Computed values

According to DFT-r2SCAN, the Mössbauer hyperfine parameters of 193Ir in cobalt iridium silicide (CoIrSi) (space group Pnma, No. 62) has a Mössbauer quadrupole splitting of iridium of 1.32 mm/s, an EFG Vzz (Ir) of 8.28 ×10²¹ V/m² and an EFG asymmetry (Ir) of 0.44.
According to DFT-r2SCAN, the Mössbauer hyperfine parameters of 197Au in Cu-Ag-Au compound Cu₂AgAu₂ (space group P4/mbm, No. 127) has a Mössbauer quadrupole splitting of gold of 1.68 mm/s, an EFG Vzz (Au) of 13.8 ×10²¹ V/m² and an EFG asymmetry (Au) of 0.99.
According to DFT-r2SCAN, the Mössbauer hyperfine parameters of 197Au in cesium potassium gold oxide (Cs₂K₂Au₂O) (space group C2/m, No. 12) has a Mössbauer quadrupole splitting of gold of 0.15 mm/s, an EFG Vzz (Au) of 1.25 ×10²¹ V/m² and an EFG asymmetry (Au) of 0.97.
At the DFT-r2SCAN level, the Mössbauer hyperfine parameters of 193Ir in Mg-Ir-Cu compound Mg₄IrCu₂ (space group R-3m, No. 166) shows a Mössbauer quadrupole splitting of iridium of -0.76 mm/s, an EFG Vzz (Ir) of -4.95 ×10²¹ V/m² and an EFG asymmetry (Ir) of 0.00.
According to DFT-r2SCAN, the Mössbauer hyperfine parameters of 197Au in Hf-Au-In compound Hf₄AuIn (space group P4/mmm, No. 123) has a Mössbauer quadrupole splitting of gold of -2.25 mm/s, an EFG Vzz (Au) of -21.2 ×10²¹ V/m² and an EFG asymmetry (Au) of 0.00.
At the DFT-r2SCAN level, the Mössbauer hyperfine parameters of 197Au in Sc-Cu-Au compound Sc₃Cu₂Au (space group P-3m1, No. 164) shows a Mössbauer quadrupole splitting of gold of -0.05 mm/s, an EFG Vzz (Au) of -0.51 ×10²¹ V/m² and an EFG asymmetry (Au) of 0.00.
According to DFT-r2SCAN, the Mössbauer hyperfine parameters of 197Au in strontium cobalt gold nitride (Sr₂CoAuN) (space group P4/mmm, No. 123) has a Mössbauer quadrupole splitting of gold of -0.53 mm/s, an EFG Vzz (Au) of -4.97 ×10²¹ V/m² and an EFG asymmetry (Au) of 0.00.
At the DFT-r2SCAN level, the Mössbauer hyperfine parameters of 193Ir in Y-Ir-In compound YIr₄In (space group F-43m, No. 216) shows a Mössbauer quadrupole splitting of iridium of -2.98 mm/s, an EFG Vzz (Ir) of -19.3 ×10²¹ V/m² and an EFG asymmetry (Ir) of 0.00.
At the DFT-r2SCAN level, the 197Au Mössbauer spectrum of BiAuO3 (space group Cmcm) shows a Mössbauer quadrupole splitting of gold of -1.45 mm/s, an EFG Vzz (Au) of -13.6 ×10²¹ V/m² and an EFG asymmetry (Au) of 0.11.
At the DFT-r2SCAN level, the Mössbauer hyperfine parameters of 197Au in Mg-Au-Zn compound Mg₆AuZn (space group I4/mmm, No. 139) shows a Mössbauer quadrupole splitting of gold of 0.25 mm/s, an EFG Vzz (Au) of 2.31 ×10²¹ V/m² and an EFG asymmetry (Au) of 0.00.
According to DFT-r2SCAN, the Mössbauer hyperfine parameters of 197Au in La-Ru-Ir-Au compound La₆RuIr₂Au (space group R3, No. 146) has a Mössbauer quadrupole splitting of gold of -1.29 mm/s, an EFG Vzz (Au) of -12.2 ×10²¹ V/m² and an EFG asymmetry (Au) of 0.00.
According to DFT-r2SCAN, the Mössbauer hyperfine parameters of 197Au in titanium gold boride (Ti₂AuB₂) (space group Cmmm, No. 65) has a Mössbauer quadrupole splitting of gold of 1.47 mm/s, an EFG Vzz (Au) of 13.2 ×10²¹ V/m² and an EFG asymmetry (Au) of 0.55.
According to r²SCAN+rVV10, the 197Au Mössbauer spectrum of AuSbP2F12 (space group P21/c) has a Mössbauer quadrupole splitting of gold of -7.88 mm/s, an EFG Vzz (Au) of -74.2 ×10²¹ V/m² and an EFG asymmetry (Au) of 0.08.
According to DFT-r2SCAN, the Mössbauer hyperfine parameters of 197Au in barium palladium gold germanide (Ba₂Pd₆AuGe) (space group C2/m, No. 12) has a Mössbauer quadrupole splitting of gold of -4.01 mm/s, an EFG Vzz (Au) of -37.4 ×10²¹ V/m² and an EFG asymmetry (Au) of 0.24.
At the DFT-r2SCAN level, the 197Au Mössbauer spectrum of NaAc4AuO8 (space group Cmmm) shows a Mössbauer quadrupole splitting of gold of 2.61 mm/s, an EFG Vzz (Au) of 24.6 ×10²¹ V/m² and an EFG asymmetry (Au) of 0.01.
According to DFT-r2SCAN, the Mössbauer hyperfine parameters of 193Ir in La-Ir-Pd compound LaIr₃Pd₂ (space group P6/mmm, No. 191) has a Mössbauer quadrupole splitting of iridium of -1.86 mm/s, an EFG Vzz (Ir) of -12.0 ×10²¹ V/m² and an EFG asymmetry (Ir) of 0.08.
At the DFT-r2SCAN level, the 193Ir Mössbauer spectrum of Sr4Ir6O19 (space group I23) shows a Mössbauer quadrupole splitting of iridium of -3.09 mm/s, an EFG Vzz (Ir) of -20.0 ×10²¹ V/m² and an EFG asymmetry (Ir) of 0.05.
According to DFT-r2SCAN, the Mössbauer hyperfine parameters of 197Au in Nb-Au-Zn compound NbAu₂Zn (space group P4/mmm, No. 123) has a Mössbauer quadrupole splitting of gold of -0.14 mm/s, an EFG Vzz (Au) of -1.28 ×10²¹ V/m² and an EFG asymmetry (Au) of 0.00.
According to DFT-r2SCAN, the Mössbauer hyperfine parameters of 197Au in Ta-Nb-Au compound Ta₃NbAu (space group P-1, No. 2) has a Mössbauer quadrupole splitting of gold of -1.02 mm/s, an EFG Vzz (Au) of -9.39 ×10²¹ V/m² and an EFG asymmetry (Au) of 0.36.
At the DFT-r2SCAN level, the Mössbauer hyperfine parameters of 197Au in Pt-Cu-Au compound Pt₂Cu₅Au₂ (space group C2/m, No. 12) shows a Mössbauer quadrupole splitting of gold of 0.64 mm/s, an EFG Vzz (Au) of 5.91 ×10²¹ V/m² and an EFG asymmetry (Au) of 0.41.
According to DFT-r2SCAN, the 197Au Mössbauer spectrum of Mn3Pd2Au (space group P4/mmm) has a Mössbauer quadrupole splitting of gold of -0.10 mm/s, an EFG Vzz (Au) of -0.95 ×10²¹ V/m² and an EFG asymmetry (Au) of 0.00.
According to DFT-r2SCAN, the 197Au Mössbauer spectrum of SrAgAu4 (space group F-43m) has a Mössbauer quadrupole splitting of gold of -2.88 mm/s, an EFG Vzz (Au) of -27.2 ×10²¹ V/m² and an EFG asymmetry (Au) of 0.00.
At the DFT-r2SCAN level, the 193Ir Mössbauer spectrum of Ir2PdSn4 (space group R-3m) shows a Mössbauer quadrupole splitting of iridium of -2.73 mm/s, an EFG Vzz (Ir) of -17.7 ×10²¹ V/m² and an EFG asymmetry (Ir) of 0.00.
At the DFT-r2SCAN level, the Mössbauer hyperfine parameters of 197Au in strontium nickel gold phosphide (Sr₂NiAuP₂) (space group P-6m2, No. 187) shows a Mössbauer quadrupole splitting of gold of 5.53 mm/s, an EFG Vzz (Au) of 52.1 ×10²¹ V/m² and an EFG asymmetry (Au) of 0.00.